Calculated properties

ordered Sn0.5Ge0.5O2 [Cmmm], (100) slab, film thickness 16.3 Å / DFT-r2SCAN / valence band maximum below the vacuum level 8.21 eV